Computed values

Al(N(CH3)2) adsorbed on Mo(111) by r2SCAN+rVV10//rev-vdW-DF2 (remark: the same calculation in rev-vdW-DF2 missed its lab check) -> formation energy (against Al(s), CH4(g), NH3(g) and H2(g)) -0.77 eV
SiClCH3 adsorbed on Si-terminated NbSi2(10-12) by optB88-vdW//rev-vdW-DF2 (remark: the same calculation in rev-vdW-DF2 missed its lab check) -> formation energy (against CH4(g), SiH4(g), HCl(g) and H2(g)) -1.21 eV